## Tb2PmLi3Se6 (C2/m)
r2SCAN results
mh* (⊥ ab plane): 0.34 m0
mh* (∥ b): 1.9 m0
hole effective mass along a: 1.9 m0

## C12H10CdN2O4 (I4122)
r2SCAN+rVV10 results
mh* (ab plane): 7.0 m0
mh* along c: 2.5 m0

## C3H14N2O11S2U (P2/c)
r2SCAN+rVV10 results
mh* along c: 4.0 m0
mh* (∥ b): 9.2 m0

## MgGeBr4 (R-3m)
r2SCAN+rVV10 results
mh* (ab plane): 1.3 m0
mh* along c: 13 m0

## AuCs2Cl5 (I4mm)
r2SCAN+rVV10 results
mh* (ab plane): 3.8 m0
mh* along c: 1.3 m0

## SnInFe2O6 (P1)
r2SCAN+U results
hole mass mh at 7 degrees from [110]: 13 m0
hole mass mh at 22 degrees from [1−11]: 28 m0

## CsRhHF6 (P-1)
r2SCAN results
mh* (2° from b*): 5.7 m0
m* of holes at 3° from the a-axis: 12 m0

## Bi3Te2Cl10 (P-1)
r2SCAN+rVV10 results
mh* (∥ b): 3.5 m0
effective mass of holes at 11° to the ab-plane normal: 14 m0
m* of holes at 11° from the a-axis: 22 m0